First-principles data

| Crystal | System | Method | Distance from the Li atom to its nearest neighbour, P (charge -1) [Å] | Displacement of the Li atom from the lattice site (charge -1) [Å] | Distance from the Li atom to its nearest neighbour, P (charge -2) [Å] | Displacement of the Li atom from the lattice site (charge -2) [Å] |
|---|---|---|---|---|---|---|
| cubic AlP | Li-on-Al substitution | r²SCAN | 2.37 | 0.05 | 2.37 | 0.05 |